DFT results

When SnGe (I-4m2) is calculated with GGA-PBE, the volume per atom is 23.9 Å3/atom. We ran SevenNet-0 (machine-learned potential) on Cu2HgSnO4 (I-42m) and found that its volume per atom is 14.3 Å3/atom.